{"formula": "cubic STO", "sg": "Pm-3m", "case": "manganese interstitial", "xc": "DFT (r2SCAN)", "remark": "this charge state isn't settled", "r_min(Mn–O), charge state q = +7 [Å]": 1.69, "r_min(Mn–O), charge state q = +5 [Å]": 1.77}
{"formula": "rhombohedral BTO", "case": "manganese replacing titanium", "xc": "DFT (r2SCAN)", "remark": "this charge state isn't settled", "r_min(Mn–O), charge state q = +3 [Å]": 1.67, "magnitude of the Mn displacement from its lattice site for defect charge +3 [Å]": 0.39}